DFT results

An O atom (bonded to C and Ti, and to Ir of the surface; one of 3 alike) of intact adsorbed Ti(OiPr)4 on bare Ir(111) (coverage 0.63 per nm²) was studied in r2SCAN+rVV10, where its bond length d(O-C) equals 1.44 angstrom, its bond length d(O-Ti) equals 1.87 angstrom, its O(adsorbate)-Ir(surface) bond distance equals 2.18 angstrom and its vertical distance above the highest heavy atom of the adsorbate-free surface equals 2.3 angstrom.
An O atom (in C5H12CuNO; bonded to C and Cu) of the adsorbed product of the step Si-H* + Cu(dmap)2 → Si-Cu(dmap)* + Hdmap (dmap = 1-dimethylamino-2-propoxo) on H-terminated Si(100)-(2×1) (one H per dimer atom) (coverage 0.85 per nm²) was studied in r2SCAN+rVV10 (remark: the product may have lower forms), where its bond length d(O-C) equals 1.39 angstrom, its bond length d(O-Cu) equals 1.87 angstrom and its vertical distance above the highest heavy atom of the adsorbate-free surface equals 1.6 angstrom.